Task: estimate the a search for surface states (r²SCAN) result for Be4TeS3 (space group Pmc21) (remark: may differ on a face or cut of like energy).
Answer: computed energy range of the band gap covered by surface states 0.23 eV, computed in-gap extent of occupied surface states above the bulk VBM 0.00 eV and computed band gap narrowing due to unoccupied surface states 0.23 eV

Q: What does hybrid DFT (HSE06) give for CdZnTe2 (space group No. 160)?
A: The computed smallest direct band-gap energy Eg,dir is 1.69 eV and the computed band gap including spin-orbit coupling is 1.38 eV.

Q: What does DFT-PBEsol give for Nb4Pt4In3Ga (311) (space group No. 215) (remark: may be polar)?
A: The surface formation energy is 2.05 J/m2.

Task: estimate the DFT (r2SCAN) result for SrTi3O7 (space group No. 64).
Answer: ρ 4.40 g/cm^3 and cohesive energy per atom 6.60 eV/atom